{"formula": "4H-SiC", "case": "Be_{Si}–F_{C} complex, 4H polytype, -1 charge state, at the C site with 4 Si neighbors at 1.89 Å and the Si site with 4 C neighbors at 1.89–1.90 Å", "xc": "r²SCAN", "remark": "such values missed their lab check; the frozen core may make Si's shifts 10 to 20% too large", "Si 2p binding energy shift relative to defect-free bulk in the initial-state approximation (single atom 2.5 Å from the defect centre) [eV]": 0.47, "mean Si 2p BE shift vs. defect-free bulk in the initial-state approximation (2 atoms 2.8 Å from the defect centre, lower-valued of 2 groups at this distance) [eV]": -0.49, "initial-state ΔE_B(Si 2p) w.r.t. perfect crystal (avg. of 2 atoms at r = 2.8 Å from defect center, higher-valued of 2 site types at this r) [eV]": -0.28, "Si 2p ΔBE (initial state, defective minus perfect crystal, 2-atom average at 3.1 Å from the defect center) [eV]": -0.57, "Si 2p ΔBE (initial state, defective minus perfect crystal, 2-atom average at 3.5 Å from the defect center) [eV]": -0.63, "Si 2p ΔBE (initial state, defective minus perfect crystal, 2-atom average at 3.7 Å from the defect center) [eV]": -0.54}